According to r2SCAN+rVV10, the reaction O-[C4H12NSi]* + Hf(NEtMe)4 → O-Hf(NEtMe)3* + [C4H12NSi]NEtMe (Hf(NEtMe)4 = tetrakis(ethylmethylamido)hafnium) at a full inhibitor layer of bis(dimethylamino)dimethylsilane (bound by SiMe2(NMe2)2 + H* → SiC4H12N* + C2H7N; 1.7 per nm²) on amorphous HfO₂ surface with an OH density of 6.7 nm⁻² (1.19 nm² cell) (remark: not checked against measurements; a higher saddle may lie on the way; from a constrained structure, not a true saddle; one patch of a glass that a learned potential made; other bonds change too; the true top may be higher) has a transition-state level, with the zero of energy at the separated reactants of 0.89 eV.